HSE run on InPd2Zr2P (space group I-42d) finished: computed energy gap = 0.7 eV